compound; symmetry; system; theory; remark; result
(101)-oriented α-cristobalite SiO₂ with surface concentrations of 2.4 × 10¹⁴ OSi(CH3)3/cm² and 2.4 × 10¹⁴ OH/cm²; -; "surface O atom (bonded to H and Si, and to Zr of the adsorbate; 3.4 Å below the adsorbate-free surface's top heavy atom) beside intact adsorbed ZrCl4, at a coverage of 0.61/nm²"; r2SCAN ΔSCF on r2SCAN+rVV10 geometries; "its lab check passed, but had no case like this; one of several forms of this termination"; "BE(O 1s) relative to E_vac of the surface prior to adsorption (single-line experimental calibration) 538.83 eV; O 1s binding energy shift relative to the substrate peak 1.57 eV; initial-state contribution to the O 1s core-level shift relative to the substrate peak 1.66 eV; relaxation contribution to the O 1s chemical shift with respect to the substrate peak -0.09 eV"
dissociative electron ionisation of an isolated SbHBr molecule giving neutral SbH, Br⁺ and 2 outgoing electrons; -; -; r2SCAN-D4//ωB97X-D3(BJ); not checked against measurements; thermochemical reaction threshold ΔE(0 K) 14.51 eV
Al₃Sc (scandium trialuminide); Pm-3m, cubic; freestanding 1.89-nm-thick (111)-oriented thin film, 8-atomic-layer slab, ordered H adsorption on the top side at a coverage of 3.5 × 10¹⁴ atoms/cm², conduction along [1-21] at 300 K; PBEsol on rescaled r2SCAN geometries; not checked against measurements; "ballistic-limit G/W (chemical potential shift Δμ = -0.2 eV) 9.95 G₀/nm; ballistic-limit G/W (chemical potential shift Δμ = -0.1 eV) 8.75 G₀/nm; ballistic-limit G/W (chemical potential shift Δμ = +0.1 eV) 9.11 G₀/nm; ballistic-limit G/W (chemical potential shift Δμ = +0.2 eV) 9.07 G₀/nm"
reaction Ru(acac)2(CO)2(g) + 6 HCOOH(g) → Ru(s) + 18 CO(g) + 13 H2(g); -; acac: acetylacetonate; rev-vdW-DF2; this method missed its lab check, putting depositions too far uphill; "electronic contribution to the reaction energy 23.31 eV; reaction free energy ΔG(T = 200 °C, pi = 1 bar for each gas) 3.57 eV; reaction free energy ΔG(T = 300 °C, pi = 1 bar for each gas) 0.21 eV; reaction free energy ΔG(T = 400 °C, pi = 1 bar for each gas) -3.15 eV"
Ni substituting for Si at the (101) twin boundary in MnP-type NiSi; -; 1.98 solute atoms per nm²; PBEsol + Landauer transport; "the same calculation in r2SCAN missed its lab check on pure metals' clean boundaries; a lower structure may exist; may not be converged"; "added area-specific resistance vs. the undoped boundary 1.04 fΩ m²; specific resistance 2.65 fΩ m²; mean reflection coefficient for electrons 62.6 %; conductance per area from the Landauer formula 0.2362 ×10¹⁵ S/m²"
single Ir atom on freestanding pristine monolayer PtSe₂ in the 1T phase; -; -; RPBE on r2SCAN+rVV10 geometries; "the same calculation in r2SCAN+rVV10 missed its lab check; may not be converged"; ETS (through-sheet penetration, free atom = 0) -2.23 eV
pristine Mo(110); -; "reaction PhSH → S* + C6H5* + H* (in which further bonds part too; PhSH = benzenethiol), lateral cell area 1.12 nm², under 10 Pa of gas"; transition-state theory on rev-vdW-DF2//r2SCAN+rVV10; "this method missed its lab check on sticking probabilities; with estimated vibrations"; log10 of the first-order rate constant for reaction of the adsorbed species, in s⁻¹, at 250 °C 8.4
amorphous In-Ga-Zn-O (In:Ga:Zn = 3:2:1); -; "O atom (bonded to 3 In and 1 Zn; 3.03 Å from the defect) at an O vacancy holding one H (charge -1; as H on metal; the missing O was bonded to 2 In and 2 Ga; nearest metals In at 2.0 Å, In at 2.3 Å, Ga at 2.3 Å, Ga at 2.3 Å and In at 2.9 Å)"; LAK on r2SCAN geometries; "such values missed their lab check; a learned potential made the glass; it may ionize in a larger cell; metals trap two of the electrons, and in HSE06 such forms are almost never as stable as charge +1"; ¹⁷O quadrupole coupling C_Q (eQV_zz/h) -1.76 MHz
Mg₅Ga₂ (pentamagnesium digallide); Ibam, orthorhombic; r²SCAN geometry, c < a < b setting; LAK + Boltzmann transport with a constant relaxation time; "the same calculation in r2SCAN missed its lab check on Hall coefficients for a constant mean free path; the mean Hall coefficient's sign depends on the scattering that is assumed"; "ordinary RH at 295 K (H ∥ a, low-field limit, negative if electron-like) -0.786 ×10⁻¹⁰ m³/C; weak-field ordinary Hall coefficient at 295 K with the magnetic field along the b axis -1.99 ×10⁻¹⁰ m³/C; ordinary weak-field Hall coefficient at 295 K with the field along the c axis (negative for electron-like carriers) 1.15 ×10⁻¹⁰ m³/C; low-field ordinary Hall constant at 295 K, averaged over field directions (positive if hole-like) -0.543 ×10⁻¹⁰ m³/C"
solid Co(C6H10)(C5H5) (C6H10 has SMILES C=CCCC=C); -; molecular crystal, space group Pc, 2 formula units per primitive cell, an ordered model of a disordered crystal; rev-vdW-DF2; -; "density 1.517 g/cc; lattice parameter along the unique axis 12.505 Å"
GaN (gallium mononitride); -; Cu in an interstitial position, charge state +1, free-carrier scattering neglected, directionally averaged; HSE06 (partly with r2SCAN force constants) + T-matrix and Boltzmann transport; "the same calculation in r2SCAN missed its lab check on dopants that give free carriers; the defect's scattering is probably a little low"; "defect concentration for a 10% reduction in lattice thermal conductivity at 300 K 5.3e+18 per cm³; defect concentration for a 50% reduction in lattice thermal conductivity at 300 K 8.3e+19 per cm³"
4H-carborundum; -; substitutional Na on the C site, 4H structure at 300 K, Na relaxed to an interstitial-like position next to the vacant hexagonal carbon site, defect charge +3, 1×10²⁰ defects per cm³, relaxation time approximation excluding scattering by free carriers; PBEsol (partly with r2SCAN force constants) + T-matrix and Boltzmann transport; "the same calculation in r2SCAN missed its lab check on dopants that give free carriers; the defect's scattering is probably a little low; from a small supercell, whose images affect the defect strongly; rough, as a distortion around the defect is nearly unstable"; "vibrational frequency below which modes carry 50% of the phonon heat flux 2.6 THz; phonon mean-free-path threshold below which 50% of heat conduction occurs 430 nm"
gaseous HfCl2; -; name: hafnium dichloride; ωB97X-D3(BJ); -; "Hf–Cl interatomic distance (central atom to ligand) 2.325 Å; bond angle ∠(Cl–Hf–Cl) 166 deg"
bare TiSi₂ (001) substrate (C54 phase); -; S atom (bonded to 2 C, and to Ti of the surface) of intact adsorbed thiophene, at a coverage of 0.64/nm²; PBEsol ΔSCF on r2SCAN+rVV10 geometries; "not checked against measurements; the thin slab distorts; the surface is metastable, as it has a lower form"; core-level S 2p3/2 binding-energy shift (relative to S bonded to 2 C in gaseous thiophene, after adding the adsorbate-free surface's work function) -2.67 eV
β-gallium sesquioxide; C2/m, monoclinic; O monovacancy paired with substitutional Ge on the Ga site, charge +1, on the O site with 3 Ga at 1.84 to 1.94 Å and the Ga site with 4 O at 1.84 to 1.87 Å, atom: Ge with 3 O at 1.82 to 1.85 Å and 1 Ga at 2.58 Å, part of the defect; HSE06 ΔSCF on r2SCAN geometries; such values missed their lab check; Ge 2p core-level binding energy shift relative to substitutional Ge on the Ga site in charge state +1 -0.92 eV
single gas-phase pair of neutral Li and N atoms; -; lowest electronic state found, relative to the separated-atom limit; scalar-relativistic r2SCAN; not checked against measurements; "pair potential V(r) at r = 0.6 Å 35.65 eV; pair potential V(r) at r = 0.7 Å 22.86 eV; pair potential V(r) at r = 0.8 Å 15.42 eV; pair potential V(r) at r = 0.9 Å 10.50 eV; pair potential V(r) at r = 1 Å 7.089 eV; pair potential V(r) at r = 1.1 Å 4.492 eV"
In₂O₃ in the amorphous phase; -; "O atom (neighbours In at 2.04 Å (which has 4 O), In at 2.22 Å (6 O), In at 2.29 Å (6 O), In at 2.42 Å (6 O); 3.42 Å from the defect) at an O vacancy (charge +1; the missing O was bonded to 4 In; nearest metals In at 2.0 Å, In at 2.2 Å, In at 2.3 Å, In at 2.7 Å and In at 3.4 Å)"; HSE06 on r2SCAN geometries; "a learned potential made the glass; it may ionize in a larger cell; this form is never the stable one in HSE06"; "s contribution to the local spin moment in the PAW sphere 0.003 electrons; p spin population ρp inside the atom's PAW sphere 0.033 electrons"
the aqueous cleavage of the Si-N bond of Si(NHSiH3)3-NH2 (a cluster model of silicon nitride) by H3PO4 with H3O⁺; -; 3 further explicit waters, etchant at 1 mol/L, its parts already together, associative path; ωB97M-V/SMD//B3LYP-D4; this method missed its lab check; E_elec(PC) rel. to isolated reactants -160.4 kJ mol⁻¹
substitutional Mg at a top-layer Al site of the Al-terminated Al₃Ti(110) surface; -; -; rev-vdW-DF2; this method missed its lab check on pure metals; "substitution energy of Mg for Al relative to bulk Mg and bulk Al 0.32 eV; segregation energy relative to the equivalent site 5.4 Å below the surface (negative if this site is favored) -0.77 eV"
amorphous In-Ga-Zn-O (In:Ga:Zn = 1:3:2); -; "O atom (bonded to 1 In, 1 Ga and 1 Zn; 2.94 Å from the defect) at interstitial H (charge -1; as H on metal; nearest metals Ga at 1.6 Å, Ga at 2.4 Å, Zn at 2.4 Å, Ga at 2.8 Å and Zn at 2.9 Å)"; LAK on r2SCAN geometries; "such values missed their lab check; a learned potential made the glass; usually not the lowest form at this charge; includes a lasting rearrangement of the glass"; ¹⁷O quadrupole coupling C_Q (eQV_zz/h) 5.01 MHz
Si (elemental silicon); -; Fe in an interstitial position paired with substitutional Ga, charge 0, spin 3/2, about C3v symmetry, nucleus: Si with 4 Si at 2.34 to 2.39 Å and 1 Fe at 2.45 Å, 2.45 Å from the atom with the most spin, mean of 3 alike; HSE; the isotropic part lacks core polarization; "²⁹Si Fermi contact term -2.19 MHz; axial component b of the ²⁹Si hyperfine tensor (A∥ = a + 2b) 0.99 MHz"
Ni2 cluster on Rh(111); -; lowest-energy flat-lying configuration; GGA-PBEsol; -; "min. d(Ni–Ni), intracluster 2.38 Å; shortest distance to a surface Rh atom 2.37 Å; Σq_Bader over the cluster atoms 0.26 e; net spin magnetisation of the cluster by Hirshfeld partitioning 1.0 μB; metal–support adhesion energy of the whole cluster, with the free cluster held in its adsorbed shape (positive if bound) 6.22 eV"
splitting of cyclo[C(CH₃)CH₂CH₂CH₂CH] into cyclo[C(CH₃)CH₂CH₂CHCH] and atomic hydrogen on silicon-terminated PtSi(011) (all species adsorbed, axes b < a < c); -; -; rev-vdW-DF2; "this method missed its lab check; the saddle is mainly another motion than the bond's breaking"; "Ea from the adsorbed reactant 1.16 eV; apparent activation energy relative to the gas-phase reactant -0.63 eV"
β-Si₃N₄(0001) with surface densities of 6.0 nm⁻² for NH₂ and 6.0 nm⁻² for NH; -; "band of the scissor of NH2 bonded to two Si (one mode per cell) at the reacting site after the step N-MoF5* + N2H4 → N-MoF4(NHNH2)* + HF (earlier: MoF6 binds at N-H and loses F as HF; one surface proton had also moved), computational cell 1.5 nm² in area"; rev-vdW-DF2; "such values missed their lab check in r2SCAN+rVV10; the product may have lower forms"; band position (harmonic approximation) 1537 cm^-1